Compound & Space group & Functional & Volume [Å³ per atom] \\
\hline
Ca3IrO5 & Pmma & r2SCAN & 14.2 \\